Crystal & Symmetry & System & Functional & Remark & Result \\
\hline
Hf2SrBaO6 & P4/mmm & uniaxial [110] strain of +2% & GGA-PBE & - & elastic strain energy 4.051 meV/atom; uniaxial stress (tension positive) 4.582 GPa \\
FeScGe & P-62m & +0.5% equibiaxial strain in (10-10) & PET-OMat-S (machine-learned potential) & - & elastic strain energy 0.420 meV/atom; mean biaxial stress (tension positive) 0.865 GPa \\
Hf2W2AlC3 & P-3m1 & -1.5% biaxial strain in the (0001) plane & SevenNet-l3i5 (machine-learned potential) & - & elastic strain energy 4.466 meV/atom; mean biaxial stress (tension positive) -3.570 GPa \\
InAg3Au & R3m & +1.5% equibiaxial strain in (0001) & GGA-PBEsol & doubtful & elastic strain energy 3.734 meV/atom \\
Ga4AgAu & Pmn21 & +1.6% (010) biaxial strain, out-of-plane dimension fixed & PET-OMAD-S (machine-learned potential) & doubtful: it relaxed to a cell whose proportions differ from the given one's by over 8% & elastic strain energy 4.253 meV/atom; mean biaxial stress (tension positive) 2.345 GPa \\
MgO & - & uniaxial [111] strain of -3% & rigid-ion Morse (force field) & - & elastic strain energy 6.922 meV/atom; uniaxial stress (tension positive) -7.589 GPa \\
HfSiSe & P4/nmm & +2% (001) biaxial strain, out-of-plane dimension fixed & PET-OMat-S (machine-learned potential) & - & elastic strain energy 12.73 meV/atom; mean biaxial stress (tension positive) 5.140 GPa \\
PtCu5 & Cmmm & +2% uniaxial strain along [001], other dimensions held & MEAM (force field) & - & elastic strain energy 2.795 meV/atom; uniaxial stress (tension positive) 3.542 GPa \\
Mg2LiNaF6 & Amm2 & -2% equibiaxial strain in (100) & PBEsol+D3 & - & elastic strain energy 3.657 meV/atom; mean biaxial stress (tension positive) -3.085 GPa \\
AlGaYN3 & Cm & uniaxial [001] strain of -1.5% & PET-MAD-S 1.6+D3(BJ) (machine-learned potential) & - & elastic strain energy 1.747 meV/atom; uniaxial stress (tension positive) -2.985 GPa \\
GeBiSbTe4 & R3m & -1% equibiaxial strain in (0001) & rev-vdW-DF2 & - & elastic strain energy 1.407 meV/atom; mean biaxial stress (tension positive) -0.698 GPa \\
Sr2TiSnO6 & P4/mmm & +1.12% shear strain between [001] and [100] & PET-OMAD-S+D3(BJ) (machine-learned potential) & - & elastic strain energy 0.465 meV/atom; τ_shear 1.077 GPa \\
ZnO & - & +1.5% equibiaxial strain in (0001) & GGA-PBEsol & - & elastic strain energy 2.844 meV/atom; mean biaxial stress (tension positive) 3.138 GPa \\
Al4PAs3 & Pmm2 & -2.4% equibiaxial strain in (001) & GGA-PBEsol & - & elastic strain energy 9.541 meV/atom; mean biaxial stress (tension positive) -2.910 GPa \\
AuNaCs2Cl6 & I4/mmm & +1.2% equibiaxial strain in (110) & PBE+D3(BJ) & - & elastic strain energy 0.926 meV/atom; mean biaxial stress (tension positive) 0.385 GPa \\
HgCd2Te3 & P3m1 & strained +2.25% in shear between [1-100] and [11-20] & r²SCAN & - & elastic strain energy 0.915 meV/atom; τ_shear 0.361 GPa \\
RhCo7 & C2/m & +2% uniaxial strain along [001] & PET-OMat-S (machine-learned potential) & - & elastic strain energy 3.097 meV/atom; uniaxial stress (tension positive) 4.438 GPa \\
PbCsBr2Cl & P4/mmm & +1% equibiaxial strain in (110) & GGA-PBE & - & elastic strain energy 0.718 meV/atom; mean biaxial stress (tension positive) 0.302 GPa \\
Ga2FeTe4 & P-42m & +3% equibiaxial strain in (001) & SevenNet-0 (machine-learned potential) & not the ground state & elastic strain energy 5.845 meV/atom; mean biaxial stress (tension positive) 0.949 GPa \\
Sn3Ge3Si2 & Pmm2 & uniaxially strained by +2% along [010], zero transverse strain & PBE+D3(BJ) & - & elastic strain energy 3.559 meV/atom; uniaxial stress (tension positive) 2.072 GPa \\
Ru2BiAsO6 & R3 & +0.5% equibiaxial strain in (0001) & GGA-PBEsol & - & elastic strain energy 0.568 meV/atom; mean biaxial stress (tension positive) 1.703 GPa \\
CoNiGe2 & Pmn21 & +2.25% shear strain between [001] and [010] & PET-OMAD-S (machine-learned potential) & - & elastic strain energy 2.139 meV/atom; τ_shear 2.378 GPa \\
SnGe7Se8 & Cm & uniaxial [100] strain of +1% & rev-vdW-DF2 & - & elastic strain energy 0.104 meV/atom; uniaxial stress (tension positive) 0.214 GPa \\
InScB2O6 & R-3 & uniaxially strained by +2.4% along [1-100], zero transverse strain & PET-MAD-S 1.6 (machine-learned potential) & - & elastic strain energy 5.794 meV/atom; uniaxial stress (tension positive) 7.388 GPa \\